Compound	Space group	Theory	Result
La4O4ICl3	P4mm	r²SCAN shifted to the HSE06 gap + SOC	ordinary index no at 589 nm (E ⊥ c) 2.08; refractive index along the c axis at 589 nm 2.04
YFe2GaC	Cmcm	DFT-r2SCAN	cell volume per atom 14.3 A^3/atom
Y4InAlO	Cmcm	DFT-r2SCAN	distance between the nearest yttrium and oxygen atoms 2.30 angstrom; distance between the nearest yttrium and aluminum atoms 3.13 angstrom; distance between the nearest yttrium and indium atoms 3.16 angstrom
Ta5Ga2C3	R-3m	DFT-r2SCAN	stiffness coefficient c11 413 GPa; stiffness coefficient c12 126 GPa; stiffness coefficient c13 158 GPa; stiffness coefficient c33 362 GPa; stiffness coefficient c44 165 GPa; stiffness coefficient c14 -6.8 GPa
ZrVCr	Imma	DFT-r2SCAN	reflectivity at 450 nm 57 %; reflectivity at 550 nm 59 %; reflectivity at 633 nm 65 %; reflectivity at 650 nm 65 %
CrPTeS3	C2/m	r²SCAN+rVV10	bulk-to-shear modulus ratio 1.57; vl 3.69 km s⁻¹; shear wave velocity 2.16 km s⁻¹; mean acoustic wave velocity 2.40 km s⁻¹; Debye temperature TD 250 K; minimum lattice thermal conductivity κ_min 0.55 W m-1 K-1
Ti2PdAl8	P4/mmm	DFT-r2SCAN	Re(ε) at 633 nm 4.6; imaginary relative permittivity (2nk) at 633 nm 20
La6Sn2BiTe3	C2/m	r²SCAN+rVV10	mean Bader effective charge QB of La 1.54 e; mean Bader effective charge QB of Sn -1.79 e; mean Bader effective charge QB of Bi -1.58 e; mean Bader effective charge QB of Te -1.36 e